Task: estimate the r2SCAN meta-GGA result for Zr2TaAl2 (#127).
Answer: electric field gradient (EFG) V_zz at zirconium nuclei -1.34 ×10²¹ V/m², asymmetry parameter η of the Zr EFG tensor 0.77, Zr NQCC (absolute value) 5.72 MHz, frequency of the uppermost Zr NQR line 1.57 MHz, electric field gradient (EFG) V_zz at tantalum nuclei 18.3 ×10²¹ V/m² and asymmetry parameter η of the Ta EFG tensor 0.00

Q: What does r2SCAN meta-GGA give for ordered Ba0.5Sr0.5Si (#38)?
A: The electric field gradient (EFG) V_zz at barium nuclei is -1.84 ×10²¹ V/m², the asymmetry parameter η of the Ba EFG tensor is 0.96, the Ba NQCC (absolute value) is 10.5 MHz, the frequency of the uppermost Ba NQR line is 5.99 MHz, the electric field gradient (EFG) V_zz at strontium nuclei is 2.78 ×10²¹ V/m² and the asymmetry parameter η of the Sr EFG tensor is 0.62.